* AuAg₃Ca₂ in #166: PET-OMat-S (machine-learned potential) bulk modulus 53 GPa
* Al₂GaInSrBa in #44: PET-OMat-S (machine-learned potential) bulk modulus 30 GPa
* InLaF₆ in #225: SevenNet-l3i5 (machine-learned potential) bulk modulus 66 GPa
* MgSrO₂ in #123: MACE-MPA-0 (machine-learned potential) bulk modulus 102 GPa
* GaAl4As4Sb in I-4m2: PBEsol bulk modulus 67 GPa
* Zr2Ti2GeSi in P4mm: HSE06 bulk modulus 141 GPa
* PtZr₂S₄Se₂ in #156: rVV10 bulk modulus 41 GPa
* Na4Be4As3P in I4mm: PBEsol bulk modulus 48 GPa
* Mg₂Be₂STe₃ in #25: HISS bulk modulus 55 GPa
* Al₈CuRuW₂ in #149: MACE-MPA-0 (machine-learned potential) bulk modulus 141 GPa
* MoWTa₄ in #38: EAM (force field) bulk modulus 215 GPa
* Hf₄CN in #65: HSE06 bulk modulus 196 GPa
* calcium indate in #11: PBEsol bulk modulus 101 GPa
* LuY₂ScO₆ in #156: PBEsol bulk modulus 156 GPa
* magnesium niobate in #38: MACE-MPA-0 (machine-learned potential) bulk modulus 46 GPa
* Pt3S4O2 in R3: rVV10 bulk modulus 60 GPa